DFT results

The reaction O-[C4H12NSi]* + MoF6 → O-MoF5* + [C4H12NSi]F at a full inhibitor layer of bis(dimethylamino)dimethylsilane (bound by SiMe2(NMe2)2 + H* → SiC4H12N* + C2H7N; 2.1 per nm²) on amorphous SiO2 with 4.1 OH per nm² (1.45 nm² cell, gas at 10 Pa) was studied in transition-state theory on rev-vdW-DF2//r2SCAN+rVV10 (remark: not checked against measurements; its electronic state is in doubt; one patch of a glass that a learned potential made; the slab has a lower form; with estimated vibrations), where its log10 of the net rate per site in s⁻¹, ignoring competing reactions (250 °C) equals -16.3, its log10 of the net rate per site in s⁻¹, ignoring competing reactions (400 °C) equals -12.8 and its log10 of the net rate per site in s⁻¹, ignoring competing reactions (550 °C) equals -10.5.